Simulation summary

We ran r²SCAN+rVV10 on the reaction O-Ge(OEt)3* + H2O → O-Ge(OH)(OEt)2* + EtOH (co-reactant's ligand exchange; following O-H* + Ge(OEt)4 → O-Ge(OEt)3* + EtOH; the grafted Ge is bonded to one O of the surface) on OH-terminated α-cristobalite SiO2(101) with 4.9 OH nm⁻² as single silanols (1.63 nm² cell) (remark: this method missed its lab check on barriers; a higher saddle may lie on the way) and found that its E_a (from the adsorbed state) is 0.82 eV, its E(TS) − E(separated reactants) is 0.04 eV, its E_a,rev (from adsorbed products) is 0.58 eV and its overall E_a (max. rise from any state to a later state, incl. desorption) is 1.13 eV.